formula & space group & system & functional & remark & result \\
\hline
α-cristobalite SiO$_{2}$(101) at a coverage of 4.9 NH$_{2}$ nm⁻² & - & band of the skeletal bend at N bonded to two C and Hf (mixed with the skeletal bend at Hf bonded to five N; the lower in wavenumber of 2 such; one mode per cell) at the reacting site after the step N-H* + Hf(NEtMe)4 → N-Hf(NEtMe)3* + HNEtMe, 1.6 nm² supercell & r2SCAN+rVV10 & such values missed their lab check in r2SCAN+rVV10; one of several forms of this termination; the product may have lower forms; less sure, as it couples to atoms that were held & harmonic frequency 345 cm-1; harmonic vibrational frequency upon H-to-D isotopic substitution 303 cm-1 \\
Si(110) with adsorbed H covering the rest of the surface & - & gain peak (mostly the Si-H stretch of SiH bonded to three Si) in the infrared difference spectrum (after less before, reacting groups only, field normal to the surface, 20 cm-1 line width) of the step SiH2Cl2(g) → SiHCl2* + H* (at two bonded surface atoms (bare Si and bare Si)), 1.3 nm² supercell & r2SCAN+rVV10 & the product may have lower forms & harmonic frequency 2165 cm-1 \\
beta-Si3N4 & P63/m & P on Si's site next to interstitial O, charge -1, Cs symmetry, local vibrational mode: the highest of 2 found about its light atoms, mainly a stretch of P-O & r2SCAN & may lie within the host's longitudinal optical band & harmonic vibrational frequency 1179 cm-1; harmonic LVM frequency with the defect's ¹⁶O replaced by ¹⁸O 1141 cm-1 \\
hydroxylated m-HfO$_{2}$($\bar{1}$11) with 2.3 terminal and 2.3 bridging OH groups per nm² & - & band of the bend of CH bonded to two C (mixed with the C-C stretch of CH bonded to two C; skeletal bend at C bonded to two C and N; the 2nd highest in wavenumber of 9 such; one mode per cell) at the reacting site after the step OH* + aniline → NHPh* + H2O, 1.3 nm² supercell & PBEsol & such values missed their lab check in r2SCAN+rVV10; the product may have lower forms & harmonic frequency 1435 cm-1 \\